First-principles data

Ca₃MoN₄ (space group Pmn2₁, no. 31), T = 600 K by DFT (r2SCAN) -> a-axis lattice thermal conductivity of a single 100 nm grain 3.8 W m-1 K-1, phonon thermal conductivity in the b direction inside one 100 nm grain 2.6 W m-1 K-1, intragranular κ_lat along the c axis (grain size 100 nm) 5.0 W m-1 K-1